Computed values

With vdW-DF-cx, we obtain for Mg2Hg2SSe3 (space group P3m1) a calculated band gap of 0.35 eV.
Calculations on In$_2$Te$_5$(I) with optB88-vdW (remark: doubtful) yield a calculated band gap of 0.67 eV.
With MS-B86bl, we obtain for K2BaSrI6 (space group C2/m) a calculated band gap of 4.35 eV.
With optB88-vdW, we obtain for MoRuHg (space group I4mm) a calculated band gap of 0.00 eV.